Calculations on the reaction O-H* + Hf(NMe2)4 → O-Hf(NMe2)3* + HNMe2 (Hf(NMe2)4 = tetrakis(dimethylamido)hafnium) at a full inhibitor layer of aniline (bound by aniline + OH* → C6H6N* + H2O; 3.8 per nm²), less one molecule per cell, on OH-terminated disordered RuO2 layer on Ru(0001) at 3.8 OH/nm², modelling native ruthenium oxide (10 Pa gas pressure, 1.57 nm² cell) with transition-state theory on optB88-vdW//r2SCAN+rVV10 (remark: not checked against measurements; from a constrained structure, not a true saddle; its electronic state is in doubt; one patch of a glass that a learned potential made; the top may be a constrained point on the way into the layer; with estimated vibrations) yield a log10 of the net rate per site in s⁻¹ at 150 °C, ignoring competing reactions of 1.1, a log10 of the net rate per site in s⁻¹ at 250 °C, ignoring competing reactions of -0.1 and a log10 of the net rate per site in s⁻¹ at 350 °C, ignoring competing reactions of -0.9.
With r2SCAN+rVV10, we obtain for initially clean amorphous InGaZnO4 after adsorption of 1.7 HF/nm² (surface unit cell of 1.16 nm²) (remark: a rebuilt layer, which a real surface needn't reach; from a provisional projection; one patch of a glass that a learned potential made) a mean ICOHP in the starting surface of the zinc–oxygen back bonds that remain intact, surface Zn subsequently bonded to 1 added F of -2.29 eV and a mean ICOHP per intact Zn–O back bond in the modified surface, surface Zn carrying 1 added F of -2.10 eV.